Simulation summary

Within AM05, ordered Hf0.25Zr0.75O2 (Pmm2, no. 25) is found to have a calculated largest E_g near the Fermi energy of 4.018 eV and a calculated energy gap between occupied and unoccupied states of 4.018 eV.
Within HSE06@PBE, a neutral O vacancy (next to 2 Mg and 2 Si) in MgSiO3 (R32) (40-atom cell) is found to have a calculated largest E_g near the Fermi energy of 3.853 eV and a calculated energy gap between occupied and unoccupied states of 3.853 eV. Measurements on undoped MgSiO3 (enstatite, Pbca) find a band gap of 8.8 eV (300 K, normal-incidence specular reflectance).
A neutral Sb-on-Te antisite (Sb_Te) (next to 1 Bi and 2 In) in a sheet of Bi2InSbTe6 (calculated in a cell of 20 atoms) was studied in PBE, where its calculated largest E_g near the Fermi energy equals 0.462 eV and its calculated energy gap between occupied and unoccupied states equals 0.055 eV.
A substitutional Pb impurity at the Ca site (Pb_Ca) (next to 2 Se and 4 Te) in ordered CaTe0.75Se0.25 (Pm-3m, no. 221) (sublattice concentration 1/16) was studied in PBE, where its calculated largest E_g near the Fermi energy equals 1.795 eV and its calculated energy gap between occupied and unoccupied states equals 1.795 eV.
A neutral O-site vacancy (V_O) (site 3 of 3) in Si2GeO6 (C2, no. 5) (calculated in a cell of 54 atoms) was studied in PBE0@PBE, where its calculated largest E_g near the Fermi energy equals 6.488 eV and its calculated energy gap between occupied and unoccupied states equals 6.488 eV.
ordered Ge1.5Si1.5N4 (P-6, no. 174) was studied in r2SCAN, where its calculated largest E_g near the Fermi energy equals 3.793 eV and its calculated energy gap between occupied and unoccupied states equals 3.793 eV.
A substitutional Ga impurity at the Zn site (Ga_Zn) in Li6ZnO4 (P4_2/nmc, no. 137) (sublattice concentration 1/4) was studied in revPBE+D3(BJ), where its calculated largest E_g near the Fermi energy equals 3.409 eV and its calculated energy gap between occupied and unoccupied states equals 0.000 eV.
GeSi2N4 (P2_1/m, no. 11) was studied in vdW-DF-cx, where its calculated largest E_g near the Fermi energy equals 3.585 eV and its calculated energy gap between occupied and unoccupied states equals 3.585 eV.